First-principles data

Co4Ni (C2/m), (100) surface, 3.5 Å film / GGA-PBEsol / electronic density of states near the Fermi level (within about 0.2 eV) 1.325 states/eV per atom / degree of spin polarisation around EF -75.49 % / largest local magnetic moment (spin contribution) 1.789 μ_B
orthorhombic Hf₃SiC (Cmcm), (110) face, slab thickness = 6.5 Å / GGA-PBEsol / electronic density of states near the Fermi level (within about 0.2 eV) 0.770 states/eV per atom
orthorhombic MoAl₂ (Cmcm), (001) face, slab thickness = 7.3 Å / r²SCAN+D3(BJ) / electronic density of states near the Fermi level (within about 0.2 eV) 0.694 states/eV per atom
Mn2Co2SiGe (P-6m2), (11-20) surface, 7.9 Å film / GGA-PBEsol / electronic density of states near the Fermi level (within about 0.2 eV) 0.881 states/eV per atom / degree of spin polarisation around EF -6.20 % / largest local magnetic moment (spin contribution) 2.644 μ_B
trigonal AuCu₃Sn₄ (P-3m1) / GGA-PBEsol / electronic density of states near the Fermi level (within about 0.2 eV) 0.324 states/eV per atom
ScPdIn2 (Cmcm), (001) surface, 10.9 Å film / HSE / electronic density of states near the Fermi level (within about 0.2 eV) 0.447 states/eV per atom
ScIrGa₂, film with its surfaces parallel to the (110) planes, thickness ≈ 8 Å, indices referred to the ordered cell, Y substituted for the outermost Sc / LDA / electronic density of states near the Fermi level (within about 0.2 eV) 0.567 states/eV per atom
rhombohedral La₂PtPd (R-3m), (11-20) face, slab thickness = 6.3 Å / rMS-RPBEl / electronic density of states near the Fermi level (within about 0.2 eV) 0.627 states/eV per atom
hexagonal SrPd₂Al (P6₃/mmc), (10-10) face, slab thickness = 11.3 Å / GGA-PBEsol / electronic density of states near the Fermi level (within about 0.2 eV) 0.566 states/eV per atom
hexagonal Li₂ZnSi (P6₃/mmc) / MS-PBEl / electronic density of states near the Fermi level (within about 0.2 eV) 0.087 states/eV per atom
orthorhombic Mn₂Fe₃Al₃ (Immm), (010) face, slab thickness = 7.9 Å / GGA-PBEsol (remark: doubtful) / electronic density of states near the Fermi level (within about 0.2 eV) 0.894 states/eV per atom / degree of spin polarisation around EF -16.47 % / largest local magnetic moment (spin contribution) 1.948 μ_B
Ag7Zn2Ga2 (Imm2), (010) surface, 11.7 Å film / r²SCAN / electronic density of states near the Fermi level (within about 0.2 eV) 0.279 states/eV per atom
orthorhombic TiCoNi₂Al₂ (Cmmm), (010) face, slab thickness = 18.6 Å / r²SCAN / electronic density of states near the Fermi level (within about 0.2 eV) 0.480 states/eV per atom
IrPt3 (P4/nmm), (100) surface, 6.9 Å film / HSEsol / electronic density of states near the Fermi level (within about 0.2 eV) 0.986 states/eV per atom
tetragonal Fe₈Zn (I4/mmm), (110) face, slab thickness = 11.9 Å / r²SCAN+rVV10 / electronic density of states near the Fermi level (within about 0.2 eV) 0.714 states/eV per atom / degree of spin polarisation around EF -58.90 % / largest local magnetic moment (spin contribution) 3.042 μ_B
monoclinic Ba₃Pd₂Zn₄ (C2/m), (110) face, slab thickness = 8.3 Å / GGA-PBEsol / electronic density of states near the Fermi level (within about 0.2 eV) 0.622 states/eV per atom